DFT results

According to DFT (r2SCAN), cubic NbTiSr2O6 (No. 225) has a density of states within about 0.2 eV of the Fermi level of 0.213 states/eV per atom.
According to DFT (r2SCAN), L12 Ir3Ti (under 4 GPa) has a density of states within about 0.2 eV of the Fermi level of 0.644 states/eV per atom and a mean Fermi velocity of 4.967 10⁵ m/s.
At the DFT (r2SCAN) level, orthorhombic Zr4MgN5 (No. 71) (under biaxial strain of +3% in the (001) plane, other dimensions fixed) shows a density of states within about 0.2 eV of the Fermi level of 0.259 states/eV per atom, an energy relative to the unstrained cell of 36.76 meV/atom and a mean in-plane stress, positive in tension of 15.57 GPa.
According to DFT (LDA), Mg4Au3In (R-3m) has a density of states within about 0.2 eV of the Fermi level of 0.282 states/eV per atom.
According to DFT (r2SCAN), trigonal Cd2PbSe2Te (No. 156) (keeping the PbMg2Se2Te lattice) has a density of states within about 0.2 eV of the Fermi level of 0.048 states/eV per atom.
According to DFT (LDA), tetragonal Al5FeTi4 (No. 123) (keeping the Mn4FeAl5 lattice) has a density of states within about 0.2 eV of the Fermi level of 0.834 states/eV per atom.
At the GAM level, TiCo4Pt3 (I4/mmm) (at 9 GPa) (remark: doubtful) shows a density of states within about 0.2 eV of the Fermi level of 1.226 states/eV per atom, a spin polarisation near the Fermi level of -52.17 % and a largest spin moment on one atom of 1.686 μB.
At the SCAN+rVV10 level, rhombohedral SnCu5 (No. 155) shows a density of states within about 0.2 eV of the Fermi level of 0.274 states/eV per atom.